AlH$_3$(N(CH$_3$)$_3$) adsorbed on the Al/Co-terminated (110) surface of CoAl, precovered with 3.3 CH$_2$CHCH$_2$/nm², 0.91 nm² cell / rev-vdW-DF2 / ΔΦ$_{ads}$ -1.53 eV / ω$_{max}$ of the adsorbate (harmonic) 3067 cm^-1
B2H6 adsorbed on bare Ti(0001), coverage 0.84 per nm², reacted: split into BH2 (on Ti), BH3 (on Ti) and H (on Ti), 3 B-H bonds opened / r2SCAN+rVV10 (remark: the slab's magnetism is unchecked; the slab's magnetism is probably much exaggerated) / change in work function on adsorption (ΔΦ) 0.23 eV / absolute Hirshfeld spin moment of the adsorbate 0.31 μ_B
single-atom C adsorbate on the mixed Si+Ti termination of Ti$_5$Si$_3$(0001) / rev-vdW-DF2 (remark: the program warned about an electronic state; an adsorbed atom has sunk below the surface) / adsorbate-induced work function change, one adsorbate per 1.44 nm² 0.02 eV / ω$_{max}$ of the adsorbate (harmonic) 566 cm^-1
C on Al$_3$Ti(110), Al-terminated and precovered with 10.7 C adatoms/nm², 1.4 nm² cell / rev-vdW-DF2 (remark: the surface itself rearranges; the layer has a lower arrangement that the search missed; may include a further rebuilding of the surface) / ΔΦ$_{ads}$ 0.00 eV / ω$_{max}$ of the adsorbate (harmonic) 676 cm^-1